{"compound": "hexalithium uranate", "space_group": "R3̄m", "system": "+3% isotropic strain within the (0001) plane", "method": "r2SCAN meta-GGA", "strain normal to the (0001) plane [%]": -1.467}